Computed values

crystal  case  theory  remark  result
a 5-layer stack of MoS2 in AbA BcB AbA BcB AbA stacking  sites lettered from the bottom, anions in capitals  rev-vdW-DF2 with spin-orbit coupling  not checked against measurements  conduction band minimum relative to the vacuum above (at 0.56 of the way from Γ to K) -4.566 eV; share of the conduction band minimum on layer 1 from the bottom 10 %; share of the conduction band minimum on layer 2 from the bottom 21 %; share of the conduction band minimum on layer 3 from the bottom 38 %; share of the conduction band minimum on layer 4 from the bottom 21 %; share of the conduction band minimum on layer 5 from the bottom 10 %
5L WS₂ (AbA BcB AbA CaC AcA)  stacking listed bottom to top, anions in uppercase  rev-vdW-DF2 with spin-orbit coupling  not checked against measurements  conduction band minimum relative to the vacuum above (at 0.53 of the way from Γ to K) -4.341 eV; share of the conduction band minimum on layer 1 from the bottom 4 %; share of the conduction band minimum on layer 2 from the bottom 11 %; share of the conduction band minimum on layer 3 from the bottom 29 %; share of the conduction band minimum on layer 4 from the bottom 46 %; share of the conduction band minimum on layer 5 from the bottom 10 %